r²SCAN run on amorphous In-Ga-Zn oxide (In:Ga:Zn = 5:1:6), Ga atom (bonded to 4 O; 3.13 Å from the defect) at interstitial H (charge -1; as H on metal; nearest metals In at 1.9 Å, In at 2.1 Å, Zn at 2.7 Å, Zn at 2.9 Å and In at 3.1 Å) (remark: such values missed their lab check; a learned potential made the glass; usually not the lowest form at this charge; the sign means little, as η is near 1) finished: quadrupole coupling C_Q of ⁷¹Ga = 10.9 MHz, field-gradient asymmetry η = 0.94
RPBE//rev-vdW-DF2 run on reaction Ir(C2H4)2(Cp)* → Ir(cyclo[CCHCHCHCH])(C2H4)2* + H* on Ir(111) precovered with 1.9 (Cp) per nm², slab cell with a surface area of 1.61 nm² (remark: the layer has a lower arrangement that the search missed; the barrier may be too high, as the path starts above the reactants' lowest state; any barrier to entering the layer is left out) finished: energy of the transition state relative to the gas-phase reactant = 1.15 eV